Calculated properties

Calculations on V3Te4Se2 [#12] with r2SCAN+rVV10 yield a calculated density of 6.20 g/cm³, an E_hull (compound itself excluded from the hull) of 95 meV atom⁻¹, an energy of cohesion of 3.95 eV/atom and a density of states at the Fermi energy of 0.35 per eV per atom.
With DFT (r2SCAN), we obtain for the zinc zirconium niobium oxide ZnZrNb2O8 [#13] a calculated density of 5.61 g/cm³, an E_hull (compound itself excluded from the hull) of 12 meV atom⁻¹ and an energy of cohesion of 6.45 eV/atom.
With DFT (r2SCAN), we obtain for the barium chromium oxide Ba3CrO5 [#140] a calculated density of 5.81 g/cm³, an E_hull (compound itself excluded from the hull) of -9 meV atom⁻¹ and an energy of cohesion of 5.43 eV/atom.
Calculations on TaNb4B6 [Cmmm] with DFT (r2SCAN) yield a calculated density of 8.66 g/cm³, an E_hull (compound itself excluded from the hull) of 14 meV atom⁻¹, an energy of cohesion of 7.27 eV/atom and a density of states at the Fermi energy of 0.26 per eV per atom.
With r2SCAN+rVV10, we obtain for the Cr-Rh compound Cr2Rh3 [#139] a calculated density of 10.25 g/cm³, an E_hull (compound itself excluded from the hull) of 24 meV atom⁻¹, an energy of cohesion of 5.11 eV/atom and a density of states at the Fermi energy of 1.01 per eV per atom.
Calculations on Ta63N64Po [#225] (no spin) with DFT (r2SCAN) yield a calculated density of 15.03 g/cm³, an energy of cohesion of 7.26 eV/atom and a density of states at the Fermi energy of 0.277 per eV per atom.
Calculations on the hafnium titanium carbide Hf2TiC2 [#12] with DFT (r2SCAN) yield a calculated density of 10.16 g/cm³, an E_hull (compound itself excluded from the hull) of 50 meV atom⁻¹, an energy of cohesion of 7.40 eV/atom and a density of states at the Fermi energy of 0.33 per eV per atom.
In experiments on CaTiSiO5 (C2/c), the density is 3.5 g/cm³ (titanite). With DFT (r2SCAN), we obtain for CaTiSiO5 [C2/c] a calculated density of 3.54 g/cm³, an E_hull (compound itself excluded from the hull) of -28 meV atom⁻¹ and an energy of cohesion of 6.53 eV/atom.
With r2SCAN+rVV10, we obtain for Y8As4S3 [#12] a calculated density of 5.10 g/cm³, an E_hull (compound itself excluded from the hull) of 28 meV atom⁻¹, an energy of cohesion of 5.66 eV/atom and a density of states at the Fermi energy of 0.44 per eV per atom.
As measured, Sm2SiO5 (P21/c) has a density of 6.36 g/cm³. With DFT (r2SCAN), we obtain for Sm2SiO5 [P21/c] a calculated density of 6.40 g/cm³ and an E_hull (compound itself excluded from the hull) of -52 meV atom⁻¹.
Calculations on the hafnium telluride Hf2Te [#12] with DFT (r2SCAN) yield a calculated density of 11.19 g/cm³, an E_hull (compound itself excluded from the hull) of 17 meV atom⁻¹, an energy of cohesion of 5.61 eV/atom and a density of states at the Fermi energy of 0.60 per eV per atom.
With r2SCAN+rVV10, we obtain for Li2Ga2TeS3 [#5] a calculated density of 3.58 g/cm³, an E_hull (compound itself excluded from the hull) of 25 meV atom⁻¹ and an energy of cohesion of 3.68 eV/atom.
With DFT (r2SCAN), we obtain for the Pd-Sn compound Pd5Sn2 [#72] a calculated density of 10.88 g/cm³, an E_hull (compound itself excluded from the hull) of 16 meV atom⁻¹, an energy of cohesion of 4.36 eV/atom and a density of states at the Fermi energy of 0.41 per eV per atom.
Calculations on Ta3GeC2 [P63/mmc] with DFT (r2SCAN) yield a calculated density of 13.54 g/cm³, an E_hull (compound itself excluded from the hull) of 43 meV atom⁻¹, an energy of cohesion of 7.72 eV/atom and a density of states at the Fermi energy of 0.36 per eV per atom.
Calculations on L12 TmPt3 with DFT (r2SCAN) yield a calculated density of 18.77 g/cm³, an E_hull (compound itself excluded from the hull) of -144 meV atom⁻¹ and a density of states at the Fermi energy of 0.72 per eV per atom.
With r2SCAN+rVV10, we obtain for cubic perovskite SrNbO3 a calculated density of 5.81 g/cm³, an energy of cohesion of 6.60 eV/atom and a density of states at the Fermi energy of 0.236 per eV per atom.
Calculations on Sc6Se5 [C2/m] with DFT (r2SCAN) yield a calculated density of 4.72 g/cm³, an E_hull (compound itself excluded from the hull) of 58 meV atom⁻¹, an energy of cohesion of 4.95 eV/atom and a density of states at the Fermi energy of 0.57 per eV per atom.
With DFT (r2SCAN), we obtain for shandite-type Ni3In2Se2 a calculated density of 7.77 g/cm³, an E_hull (compound itself excluded from the hull) of 27 meV atom⁻¹ and a density of states at the Fermi energy of 0.51 per eV per atom.
Calculations on ScZrMnCo3 [R3m] with DFT (r2SCAN) yield a calculated density of 7.15 g/cm³, an E_hull (compound itself excluded from the hull) of 45 meV atom⁻¹, an energy of cohesion of 4.76 eV/atom and a density of states at the Fermi energy of 0.68 per eV per atom.
Calculations on HoB [Cmcm] with r2SCAN+rVV10 yield a calculated density of 8.25 g/cm³, an E_hull (compound itself excluded from the hull) of 42 meV atom⁻¹ and a density of states at the Fermi energy of 0.57 per eV per atom.
Experimentally, YSF (P4/nmm) has a density of 4.79 g/cm³ (tetragonal PbFCl type, X-ray density). With DFT (r2SCAN), we obtain for alpha-YSF [P4/nmm] a calculated density of 4.78 g/cm³, an E_hull (compound itself excluded from the hull) of -17 meV atom⁻¹ and an energy of cohesion of 6.00 eV/atom.
With DFT (r2SCAN), we obtain for Ag2AlBS4 [I-4] a calculated density of 4.26 g/cm³, an E_hull (compound itself excluded from the hull) of 29 meV atom⁻¹ and an energy of cohesion of 4.02 eV/atom.
When MgF2 (P42/mnm) is measured, the density is 3.18 g/cm³ (sellaite) and the cohesive energy is 5.088 eV per atom. Calculations on rutile MgF2 with DFT (r2SCAN) yield a calculated density of 3.18 g/cm³, an E_hull (compound itself excluded from the hull) of -3803 meV atom⁻¹ and an energy of cohesion of 4.99 eV/atom.
With DFT (r2SCAN), we obtain for spinel MgSc2Se4 [#227] a calculated density of 4.09 g/cm³, an E_hull (compound itself excluded from the hull) of -6 meV atom⁻¹ and an energy of cohesion of 4.67 eV/atom.